DFT results

According to OFR2, cubic Ca₆Mg₂N (Fm3̄m) (remark: doubtful: it includes the strain energy of another functional's geometry) has an enthalpy of formation of -0.34 eV atom⁻¹.
At the RPA@r²SCAN level, tetragonal ordered Sn₀.₂₅Ge₀.₂₅Si₀.₅C (I4̄) shows an enthalpy of formation of 0.09 eV atom⁻¹.
According to TM, monoclinic BaSrCuO₃ (C2/c) (remark: doubtful: it includes the strain energy of another functional's geometry) has an enthalpy of formation of -2.11 eV atom⁻¹.
At the GGA-PBEsol level, tetragonal HfCuGeSi (P4/nmm) shows an enthalpy of formation of -0.52 eV atom⁻¹.
At the GGA-PBEsol level, Al5P2Sb3 (Imm2) shows an enthalpy of formation of -0.25 eV atom⁻¹.
According to SCAN+rVV10, an atomically thin sheet of monoclinic HfPt₂S₃Se₃ (Cm) (thickness 1 layer) (remark: doubtful: it includes the strain energy of another functional's geometry) has an enthalpy of formation of -0.78 eV atom⁻¹.
At the PET-OMat-S (machine-learned potential) level, tetragonal TiNbMnRu (P4mm) shows an enthalpy of formation of -0.39 eV atom⁻¹.
According to GGA-PBEsol, monoclinic HfWO₅ (Pm) has an enthalpy of formation of -2.66 eV atom⁻¹.
According to optB86b-vdW, RhPCl2 (P3m1) (remark: doubtful: it includes the strain energy of another functional's geometry) has an enthalpy of formation of -0.87 eV atom⁻¹.
According to r²SCAN, trigonal Co₃Pd₅Ni₂ (P3m1) has an enthalpy of formation of 0.07 eV atom⁻¹.
According to HSE, orthorhombic Ta₃Cu₂AuZn₆ (Cmmm) has an enthalpy of formation of -0.09 eV atom⁻¹.
According to MACE-MPA-0 (machine-learned potential), orthorhombic ordered Hf₁.₅Ti₀.₅NiSi₂ (Amm2) has an enthalpy of formation of -0.75 eV atom⁻¹.
At the GGA-PBEsol level, cubic Rb₂WBr₆ (Fm3̄m) shows an enthalpy of formation of -1.17 eV atom⁻¹. As measured, Rb2WBr6 (Fm-3m) has a formation enthalpy of -1106 kJ/mol, or -1.274 eV/atom (single crystal, 298 K).
At the GGA-PBEsol level, hexagonal Y₆MoSb₂ (P6̄2m) shows an enthalpy of formation of -0.57 eV atom⁻¹.
According to r²SCAN, orthorhombic Fe₃RuCoNi₂ (Amm2) has an enthalpy of formation of 0.01 eV atom⁻¹.
According to r²SCAN, Pt3S4Te2 (C2/m) (remark: doubtful: it includes the strain energy of another functional's geometry) has an enthalpy of formation of -0.39 eV atom⁻¹.
At the GGA-PBEsol level, hexagonal MgNi₂Te₃ (P6₃22) shows an enthalpy of formation of -0.24 eV atom⁻¹.
According to HSE, monoclinic Mg₂Hg₂Zn₃S₇ (Cm) has an enthalpy of formation of -0.90 eV atom⁻¹.
According to GGA-PBEsol, rhombohedral Nb₃W₃Ga₂ (R32) has an enthalpy of formation of -0.09 eV atom⁻¹.
According to r²SCAN, triclinic Pd₈CdGa₃ (P1) has an enthalpy of formation of -0.54 eV atom⁻¹.
At the HSE level, tetragonal YPd₇Si₂ (I4/mmm) (remark: doubtful: it includes the strain energy of another functional's geometry) shows an enthalpy of formation of -0.93 eV atom⁻¹.
At the r²SCAN level, cubic TaCo₂ (Fd3̄m) (remark: doubtful: it includes the strain energy of another functional's geometry) shows an enthalpy of formation of -0.09 eV atom⁻¹.
At the PET-OMat-S (machine-learned potential) level, monoclinic ordered BaGaSn₀.₅Ge₀.₅Sb₃ (Pm) shows an enthalpy of formation of -0.29 eV atom⁻¹.
At the r²SCAN+SOC level, monoclinic RbGaP (C2/m) shows an enthalpy of formation of -0.50 eV atom⁻¹.
According to HSE, trigonal SrLaPt₂P₂ (P3̄m1) (remark: doubtful: it includes the strain energy of another functional's geometry) has an enthalpy of formation of -1.42 eV atom⁻¹.
According to HSE, Ir2As2TeSe (P21) has an enthalpy of formation of -0.68 eV atom⁻¹.
According to HSE, PdAuCuSn2 (P3m1) (remark: doubtful: it includes the strain energy of another functional's geometry) has an enthalpy of formation of -0.26 eV atom⁻¹.
According to optPBE-vdW, monoclinic Au₃Zn₅Cu₃ (Cm) (remark: doubtful: it includes the strain energy of another functional's geometry) has an enthalpy of formation of -0.12 eV atom⁻¹.
At the GGA-PBEsol level, cubic Mg₆Si₂N (Fm3̄m) shows an enthalpy of formation of -0.26 eV atom⁻¹.
At the GGA-PBEsol level, tetragonal La₂PtN₂ (I4/mmm) shows an enthalpy of formation of -1.32 eV atom⁻¹.
At the GGA-PBEsol level, tetragonal Ca₄AlSn₃ (I4/mcm) shows an enthalpy of formation of -0.62 eV atom⁻¹.
According to DFT-LDA, ScInGaAlAs4 (Pm) (remark: doubtful: it includes the strain energy of another functional's geometry) has an enthalpy of formation of -0.40 eV atom⁻¹.